DFT results

Hg3GaAsSCl4 (No. 186) was studied in r2SCAN+rVV10, where its Vzz(Ga) equals 2.47 ×10²¹ V/m², its quadrupole asymmetry parameter for gallium equals 0.00, its magnitude of the Ga quadrupole coupling constant equals 10.2 MHz, its max. NQR freq. (Ga) equals 5.11 MHz, its Vzz(As) equals -3.27 ×10²¹ V/m² and its quadrupole asymmetry parameter for arsenic equals 0.00.
Within DFT-r2SCAN, Y4SnGe2 (No. 122) is found to have a Vzz(Y) of -2.06 ×10²¹ V/m², a quadrupole asymmetry parameter for yttrium of 0.93, a Vzz(Sn) of 7.75 ×10²¹ V/m², a quadrupole asymmetry parameter for tin of 0.00, a Vzz(Ge) of 6.68 ×10²¹ V/m² and a quadrupole asymmetry parameter for germanium of 0.49.
ScS (No. 194) was studied in DFT-r2SCAN, where its Vzz(Sc) equals -0.89 ×10²¹ V/m², its quadrupole asymmetry parameter for scandium equals 0.00, its magnitude of the Sc quadrupole coupling constant equals 4.75 MHz and its max. NQR freq. (Sc) equals 1.02 MHz.
Within DFT-r2SCAN, Mg2Co2Si (No. 127) is found to have a Vzz(Mg) of 1.91 ×10²¹ V/m², a quadrupole asymmetry parameter for magnesium of 0.19, a magnitude of the Mg quadrupole coupling constant of 9.18 MHz, a max. NQR freq. (Mg) of 2.73 MHz, a Vzz(Co) of 5.30 ×10²¹ V/m² and a quadrupole asymmetry parameter for cobalt of 0.44.